rMS-RPBEl run on LiCa2BiO (P4/mmm, #123) finished: V/N = 21.3 Å³/atom
GGA-PBEsol run on EuC2 (I4/mmm), +3% biaxial strain in the (001) plane, other dimensions held finished: lowest q = 0 optical phonon frequency ν_opt (minus sign if imaginary) = 203.3 1/cm
PET-OMat-S (machine-learned potential) run on Na2HgSe2 (I4/mmm), -0.8% biaxial strain in the (001) plane finished: strain energy per atom = 0.563 meV per atom, average in-plane stress (tensile positive) = -0.378 GPa
r²SCAN run on CaLu3 (P-6m2, #187) (remark: doubtful) finished: intraband plasma frequency ωp (E ∥ ab) = 1.949 eV
GGA-PBEsol run on Y4AsTe3 (Cmmm, #65) finished: ΔEf = -1.47 eV atom⁻¹
SevenNet-0+D3(BJ) (machine-learned potential) run on Sn2S3Te (P-3m1, #164), (0001) biaxial strain, ε = +1% finished: V/N = 24.0 Å³/atom
MACE-MPA-0 (machine-learned potential) run on Sc2NiIn (P4/mmm, #123) finished: elastic modulus C44 = 49.41 GPa, Hill-averaged Poisson ratio = 0.286, longitudinal sound velocity vl (polycrystalline) = 4.830 km s⁻¹, polycrystalline transverse sound velocity = 2.643 km s⁻¹, Debye temperature derived from elastic moduli = 327.7 K
GGA-PBEsol run on Cs2SrPbCl6 (Fm-3m, #225) finished: V/N = 35.6 Å³/atom